Computed values

| Compound | Case | Method | Remark | H/D diffusivity ratio, DH/DD, at 100 °C | H/D diffusivity ratio, DH/DD, at 200 °C | H/D diffusivity ratio, DH/DD, at 300 °C | H/D diffusivity ratio, DH/DD, at 400 °C |
|---|---|---|---|---|---|---|---|
| H_i defect in amorphous In-Ga-Mg oxide, cation ratio In:Ga:Mg = 1:1:1 | 154-atom supercell, sample 6 | r2SCAN + transition-state theory | a learned potential made the glass; not checked against measurements | 1.9 | 1.7 | 1.5 | 1.4 |